Task: estimate the r2SCAN result for the (0 0 1) surface plane of UAsTe [I4/mmm, No. 139] (top layer Te, then U).
Answer: outer atoms move out from slab middle (Te) -0.03 Å

Q: What does r²SCAN+rVV10 give for the (1 0 2) surface plane of KSn2Cl5 [I4/mcm, No. 140] (top layer Sn, then Cl)?
A: The outer atoms move out from slab middle (Sn) is -0.39 Å.

Task: estimate the r2SCAN result for the (110) surface of CsNa2BO3 [Pmmn] (ending in half a plane of Cs over Na).
Answer: outer atoms move out from slab middle (Cs) -0.06 Å

Task: estimate the r2SCAN result for the (10-10) surface of MoNiP8 [P-31c] (ending in MoP4 over 2 P).
Answer: outer atoms move out from slab middle (P) -0.10 Å and outer atoms move out from slab middle (Mo) -0.26 Å

Task: estimate the r2SCAN result for the (1 0 0) surface plane of Pr2Be2GeO7 [P-421m, No. 113] (top layer O, then Pr).
Answer: outer atoms move out from slab middle (O) 0.03 Å

Q: What does r2SCAN give for the (1 1 0) surface plane of Heusler YPd2Bi (top layer YPd2Bi, then YPd2Bi)?
A: The outer atoms move out from slab middle (Y) is 0.00 Å, the outer atoms move out from slab middle (Pd) is -0.22 Å and the outer atoms move out from slab middle (Bi) is 0.13 Å.

Q: What does r2SCAN give for the (1 0 1) surface plane of YNi2B2 [C2/c, No. 15] (top layer NiB, then Y)?
A: The outer atoms move out from slab middle (B) is -0.07 Å and the outer atoms move out from slab middle (Ni) is -0.10 Å.

Task: estimate the r2SCAN result for the (100) surface of NiGe2 [Cmce] (ending in half a plane of Ge over Ni).
Answer: outer atoms move out from slab middle (Ge) -0.23 Å

Task: estimate the r2SCAN result for the (1 0 -1) surface plane of monoclinic double perovskite Sr2InNbO6 (top layer O, then O and O).
Answer: outer atoms move out from slab middle (O) -0.29 Å

Q: What does r2SCAN give for the (1 1 0) surface plane of HoCoGe2 [Cmcm, No. 63] (top layer Ho, then Ge)?
A: The outer atoms move out from slab middle (Ho) is -0.39 Å.

Q: What does r2SCAN give for the (0 0 1) surface plane of Zr4N3 [C2/m, No. 12] (top layer Zr, then N, Zr and N)?
A: The outer atoms move out from slab middle (Zr) is -0.15 Å.

Q: What does r2SCAN give for the (0 2 1) surface plane of mullite-type Bi2Al4O9 (top layer O, then AlO)?
A: The outer atoms move out from slab middle (O) is 0.12 Å.

Q: What does r2SCAN give for the (1 3 1) surface plane of YCoGe2 [Cmcm, No. 63] (top layer Co, then Ge)?
A: The outer atoms move out from slab middle (Co) is -0.57 Å.

Task: estimate the r2SCAN result for the (001) surface of TiPd3Al [Cmcm] (ending in TiPd3Al over TiPd3Al).
Answer: outer atoms move out from slab middle (Al) -0.07 Å and outer atoms move out from slab middle (Ti) -0.04 Å

Q: What does r2SCAN give for the (0 0 1) surface plane of orthorhombic Ba2SiO4 (top layer Ba, then 2 O)?
A: The outer atoms move out from slab middle (Ba) is -0.12 Å.

Q: What does r2SCAN give for the (10-11) surface plane of MnFeGe [P-3m1, No. 164] (top layer a half layer of Mn, then Fe)?
A: The outer atoms move out from slab middle (Mn) is -0.63 Å.

Task: estimate the r²SCAN+U result for the (131) surface of Mg5CoO6 [C2/m] (ending in Mg5CoO6 over Mg5CoO6).
Answer: outer atoms move out from slab middle (O) 0.02 Å, outer atoms move out from slab middle (Mg) -0.03 Å and outer atoms move out from slab middle (Co) 0.00 Å

Task: estimate the r²SCAN+rVV10 result for the (1 0 0) surface plane of Sb4(P2Se6)3 [P21/c, No. 14] (top layer Se (out of 3 Se), then Sb, P, Se, 2 Se (out of 3 Se) and Se).
Answer: outer atoms move out from slab middle (Se) 0.04 Å

Task: estimate the r2SCAN result for the (1 0 0) surface plane of Ag2SiS3 [P21/c, No. 14] (top layer Ag, then S).
Answer: outer atoms move out from slab middle (Ag) -1.12 Å

Q: What does r2SCAN give for the (0 1 0) surface plane of aluminium cyclohexaphosphate (AlP3O9) (top layer O, then PO3)?
A: The outer atoms move out from slab middle (O) is 0.14 Å.

Q: What does r2SCAN give for the (1 1 1) surface plane of AuCu3-type LaSn3 (top layer LaSn3, then LaSn3)?
A: The outer atoms move out from slab middle (La) is -0.15 Å and the outer atoms move out from slab middle (Sn) is 0.02 Å.

Task: estimate the r2SCAN result for the (10-11) surface plane of SrHg3 [P63/mmc, No. 194] (top layer Hg, then Sr).
Answer: outer atoms move out from slab middle (Hg) -0.13 Å

Q: What does r2SCAN give for the (0 0 1) surface plane of monoclinic LaS2 (top layer LaS, then S)?
A: The outer atoms move out from slab middle (S) is -0.10 Å and the outer atoms move out from slab middle (La) is -0.33 Å.

Task: estimate the r²SCAN+rVV10 result for the (3 1 0) surface plane of Cd2ZnSe2S [Cmc21, No. 36] (top layer CdSe, then CdZnSeS).
Answer: outer atoms move out from slab middle (Cd) -0.58 Å and outer atoms move out from slab middle (Se) 0.22 Å